DFT results

compound & symmetry & method & reflectance (450 nm) [%] & reflectance (550 nm) [%] & reflectance (633 nm) [%] & reflectance (650 nm) [%] \\
\hline
TiVC₂ & P6₃/mmc, #194 & DFT (r2SCAN) & 44 & 54 & 59 & 59 \\
Sc₄RhPt₂Zn & R3̄m, #166 & DFT (r2SCAN) & 27 & 39 & 53 & 56 \\
CaLa₂Cu₉ & R3̄m, #166 & DFT (r2SCAN) & 57 & 63 & 68 & 69 \\
Ta2Cr3Ge & R-3m & DFT (r2SCAN) & 56 & 59 & 59 & 59 \\